Q: What does PET-OMAD-S (machine-learned potential) give for WMo (Cmmm)?
A: The bulk modulus B is 278 GPa.